Formula; System; Functional; Remark; Nuclear quadrupole coupling constant C_Q of ¹⁷O [MHz]; Asymmetry parameter of the nuclear quadrupole interaction
a-InGaZnO4 at a low density of 5.53 g/cm³; "O atom (bonded to 1 In, 2 Ga and 1 Zn; 3.96 Å from the defect) at interstitial H (charge -1; as a hydroxyl; nearest metals In at 2.5 Å, Ga at 2.6 Å, In at 2.8 Å, In at 2.8 Å and Zn at 2.9 Å)"; r2SCAN meta-GGA; "such values missed their lab check; a learned potential made the glass; it may ionize in a larger cell; metals trap two of the electrons, and in HSE06 such forms are almost never as stable as charge +1"; 1.49; 0.70